Formula & Space group & Case & expt. & Method & Computed least direct gap [eV] \\
\hline
calcite-type MnCO₃ & - & - & - & r²SCAN+U & 4.55 \\
galena (PbS) & - & geometry optimized at the r²SCAN+rVV10 level & smallest direct gap 0.41 eV (rocksalt, 300 K) & B3LYP & 1.28 \\
chalcopyrite CdSiP₂ & - & based on the r2SCAN crystal structure & smallest direct gap 2.75 eV (chalcopyrite, 300 K, electroreflectance) & DD-RSH-CAM with spin-orbit coupling & 2.04 \\
B3 Ba6 S12 Sb1 & P2₁/c & geometry optimized at the r²SCAN+rVV10 level & - & hybrid DFT (HSE06) & 3.38 \\